DFT results

formula, symmetry, system, theory, remark, result
monoclinic indium metaphosphate (InP₃O₉), Cc, -, r2SCAN, signs depend on the cell's orientation, frequency-doubling coefficient d32 -0.78 pm/V; frequency-doubling coefficient d33 0.74 pm/V; frequency-doubling coefficient d11 -0.19 pm/V; frequency-doubling coefficient d31 0.17 pm/V; frequency-doubling coefficient d13 0.15 pm/V; frequency-doubling coefficient d12 -0.08 pm/V
orthorhombic arsenic dioxide (AsO₂), Pnma, 300 K, r²SCAN+rVV10, -, "lattice thermal conductivity along the a axis 1.9 W m-1 K-1; κ_lat (b axis) 4.0 W m-1 K-1; κL,c 2.0 W m-1 K-1"
HoSI, Pmmn, at 600 K, r²SCAN+rVV10, -, phonon frequency at 50% of cumulative κ_lat (grain size 100 nm) 62 cm^-1; phonon frequency at 90% of cumulative κ_lat (grain size 100 nm) 244 cm^-1
orthorhombic CuInSTe, I2₁2₁2₁, negative charge carriers (e⁻), r²SCAN with spin–orbit coupling, "The undoped crystal's own electrons and holes change the coefficient by 10 μV/K or more up to 10¹⁸ per cm³ at 600 K and up to 10¹⁹ at 900 K, and the second set's often at heavier doping and lower temperature too. Those values hang on the gap, and on giving electrons and holes the same relaxation time. r2SCAN usually makes a gap too narrow. HSE06 gives these bands a gap of 0.71 eV", 600 K Seebeck coefficient when doped to 1e+18 carriers per cubic centimeter -143 μV/K; 600 K Seebeck coefficient when doped to 1e+19 carriers per cubic centimeter -114 μV/K; 600 K Seebeck coefficient when doped to 1e+20 carriers per cubic centimeter -67 μV/K